We ran r²SCAN with HSE06 band edges on the point defect V_Al in MgAl2TiO6 (magnesium aluminum titanium oxide) (space group R3) (at (0, 0, 0.71) on Wyckoff site 3a, growth optimized to form this defect) (remark: further charges may be stable) and found that its defect formation energy E^f for a mid-gap Fermi level is 2.67 eV.

We ran r²SCAN with HSE06 band edges on the point defect O_i in Ba2PtZrO6 (barium platinum zirconium oxide) (space group Fm-3m) (under the most favorable growth conditions for the defect) (remark: further charges may be stable) and found that its defect formation energy E^f for a mid-gap Fermi level is 3.03 eV.